DFT results

crystal	space group	theory	average volume per atom [Å3/atom]
orthorhombic Li2O5Sn2	Ccc2	rigid-ion Morse (force field)	15.7